formula  case  functional  remark  result
a 4-atom Mo cluster on bare TiC(100)  lowest form found, unreacted with the surface  r2SCAN+rVV10  this method missed its lab check; rests on an intact structure that is metastable against reacting with the surface  energy required to detach a single atom from the cluster onto the bare surface as an isolated adatom 2.63 eV
amorphous mixed oxide of indium, gallium and zinc in the atomic proportions 1:1:2  O atom (bonded to 2 In and 2 Zn; 2.37 Å from the defect) at interstitial H (charge -1; as a hydroxyl; nearest metals Zn at 2.4 Å, Zn at 2.5 Å, Zn at 2.6 Å, In at 2.8 Å and Zn at 3.1 Å)  DFT-r2SCAN  such values missed their lab check; a learned potential made the glass; it may ionize in a larger cell; metals trap two of the electrons, and in HSE06 such forms are almost never as stable as charge +1  nuclear quadrupole coupling constant C_Q of ¹⁷O 0.62 MHz; asymmetry ηQ of the quadrupole coupling tensor 0.62